First-principles data

tetragonal LaAm₄N₅ [I4/m] | r2SCAN meta-GGA | magnetic moment: 2.40 μB per atom
monoclinic KErCl₄ [C2/c] | r2SCAN+rVV10 shifted to the HSE06 gap | refractive index at 589 nm (at 5° from c): 1.64 | refractive index at 589 nm (nearly perpendicular to the bc plane): 1.65 | refractive index at 589 nm (along b): 1.66
hexagonal Sc₅Ge₃C [P6₃/mcm] | r2SCAN meta-GGA | states at the Fermi level per eV per atom of its element (Sc 3d): 0.71 | states at the Fermi level per eV per atom of its element (Ge 4s): 0.007 | states at the Fermi level per eV per atom of its element (Ge 4p): 0.45 | states at the Fermi level per eV per atom of its element (C 2p): 0.43
monoclinic selenium [C2/c] | r2SCAN+rVV10 shifted to the HSE06 gap | calculated onset above band gap: 0.20 eV | onset of direct absorption at 10 per μm: 1.60 eV | direct absorption at 589 nm: 18 per μm | efficiency of an ideal solar cell 0.5 μm thick by direct absorption: 25.7 %